{"formula": "Ti6GaC", "sg": "R-3, no. 148", "xc": "HSE06", "remark": "doubtful: it includes the strain energy of another functional's geometry", "E_form [eV/atom]": -0.40}